First-principles data

Within GGA-PBEsol, V9Te7Se (P1) is found to have a mean distance from Te to its 5 nearest neighbours of 2.721 Å.